Task: estimate the WC+U result for rhombohedral NaY₂FeO₆ [R3̄, no. 148].
Answer: net moment 0.30 μB per atom

Q: What does DFT-PBE give for rhombohedral LuFeCrO₄ [R3m, no. 160]?
A: The net moment is 1.07 μB per atom.

Q: What does DFT-PBEsol give for tetragonal Gd₂SiMoO₈ [I4̄, no. 82] (+0.75% equibiaxial strain in (001))?
A: The net moment is 1.17 μB per atom.

Q: What does r²SCAN+rVV10 give for tetragonal Mn₂Fe₂PtNi₅ [P4mm, no. 99] (+0.5% axial strain in the [001] direction)?
A: The net moment is 1.75 μB per atom.

Task: estimate the DFT-r2SCAN result for rhombohedral MnPdNi₂ [R3m, no. 160] (remark: not the ground state).
Answer: net moment 1.36 μB per atom

Task: estimate the DFT-PBE result for monoclinic K₂FeCoSe₄ [C2, no. 5].
Answer: net moment 0.13 μB per atom

Task: estimate the DFT-r2SCAN result for monoclinic TiVO₄ [P2₁/c, no. 14] (-1% equibiaxial strain in (001)).
Answer: net moment 0.17 μB per atom

In experiments on MnB2 (AlB2 type, P6/mmm) at ambient pressure, the saturation moment per atom is 0.0833 μB (bulk magnetic measurements).
Task: estimate the DFT (LDA) result for MnB2 [P6/mmm] (at 5 GPa).
Answer: net moment 0.00 μB per atom

Task: estimate the DFT-PBE result for monoclinic MnCoSb₆ [C2/m, no. 12].
Answer: net moment 0.25 μB per atom

Q: What does DFT-PBEsol give for antiperovskite Co₃SnC [Pm3̄m, no. 221] (+1.2% equibiaxial strain in (001))?
A: The net moment is 0.34 μB per atom.

Task: estimate the SCAN result for hexagonal Pd₂CoNi [P6̄m2, no. 187].
Answer: net moment 0.89 μB per atom

Q: What does r²SCAN+D3(BJ) give for Cu2Cd3Sn3O8 [P4mm]?
A: The net moment is 0.02 μB per atom.

Q: What does DFT-PBE give for orthorhombic SrNiIn₄ [Cmcm, no. 63]?
A: The net moment is 0.00 μB per atom.

Measurements on unstrained Fe0.2Co0.8 (alloy) find a saturation moment per atom of 1.95 μB.
Task: estimate the DFT (LDA) result for tetragonal FeCo₄ [I4/mmm, no. 139] (-1% axial strain in the [100] direction).
Answer: net moment 1.72 μB per atom

In experiments on unstrained Y3Ni13B2 (phase not stated), the saturation moment per atom is 0.0139 μB (5 K, in 5 T, weak ferromagnetism).
Task: estimate the DFT-PBE result for hexagonal Y₃Ni₁₃B₂ [P6/mmm, no. 191] (+1% equibiaxial strain in (0001)).
Answer: net moment 0.07 μB per atom

Task: estimate the DFT-PBE result for CoNiAl [I4mm] (+1.5% uniaxial strain along [110]).
Answer: net moment 0.39 μB per atom

Q: What does DFT-PBE give for tetragonal HfMoN₂F₂ [P4̄m2, no. 115] (fixed HfZrN₂F₂ cell)?
A: The net moment is 0.33 μB per atom.

Task: estimate the rVV10 result for hexagonal Cu₂NiSe₃ [P6̄m2, no. 187] (under 3 GPa pressure) (remark: doubtful).
Answer: net moment 0.09 μB per atom

Q: What does DFT-PBE give for tetragonal MnFePdNi₅ [P4/mmm, no. 123]?
A: The net moment is 1.23 μB per atom.

Task: estimate the PW91 result for hexagonal CaMnO₃ (calcium manganese oxide) [P6₃/mmc, no. 194] (remark: not the ground state).
Answer: net moment 0.60 μB per atom

Q: What does DFT (LDA) give for Mn2SnMoO7 [Cm]?
A: The net moment is 0.91 μB per atom.

Measurements on PdMnSb (F-43m) find a saturation moment per atom of 1.32 μB (C1b).
Task: estimate the DFT-r2SCAN result for half-Heusler PdMnSb [F4̄3m, no. 216].
Answer: net moment 1.41 μB per atom

Q: What does DFT-r2SCAN give for ReW3Se4Te4 [P3m1]?
A: The net moment is 0.08 μB per atom.

Q: What does revTPSS give for BaEuTi2O6 [P4/mmm]?
A: The net moment is 0.68 μB per atom.